r2SCAN+rVV10 run on hydrogenated amorphous silicon, with 10% H (modelled as H12Si108), reaction Si-Si + HCl → Si-Cl + H-Si of one molecule with one Si-Si bond, at one 2.29 Å bond picked for a low transition state, with the attacked Si bonded to 4 Si, and the leaving Si to 4 Si at angles of 62°, 111° and 138° to the bond, in the product (remark: a learned potential made the glass; other bonds change too; the attacked bond doesn't fully break) finished: distance from the attacked Si to the leaving Si = 2.69 Å, distance from the attacked Si to the molecule's Cl = 2.14 Å, distance from the molecule's Cl to the transferred H = 2.49 Å, distance from the leaving Si to the transferred H = 1.62 Å